DFT results

According to LC-ωPBE-D3(BJ)/SMD//B3LYP-D4, the cleavage by aqueous HF of the Ge–N bond in a GeF3-NH2 cluster modeling the oxidized surface of germanium nitride (3 further explicit waters, etchant at 1 mol/L, an alternative to the lowest path found, associative path) (remark: this method missed its lab check) has a Gibbs energy barrier at 25 °C (largest rise from the reactants or any minimum reached first) of 95.3 kJ/mol.
At the PBE0-D3(BJ)/SMD//B3LYP-D4 level, the cleavage of the In–O bond of the indium silicate cluster model In(OH)2(H2O)-OSi(OH)3 by HF2⁻ in water (3 further explicit waters, etchant at 1 mol/L, an alternative to the lowest path found, a path on which the metal first binds the new group) (remark: this method missed its lab check; the metal has fewer neighbors than in many solids, so may react far more easily than its film; the metal may hold too few waters; ωB97M-V's barriers on metals are below measured ones; forms with a further bridge, which can be much lower, were left out) shows a Gibbs energy barrier at 25 °C (largest rise from the reactants or any minimum reached first) of 36.3 kJ/mol.